At the r2SCAN+D3(BJ) level, Mg2SSe (space group P3m1) (+1% uniaxial strain along [0001]) shows an atomic volume of 24.2 A^3/atom.
At the PET-OMAD-S (machine-learned potential) level, CdS3TeZn3 (space group P3m1, no. 156) shows an atomic volume of 22.7 A^3/atom.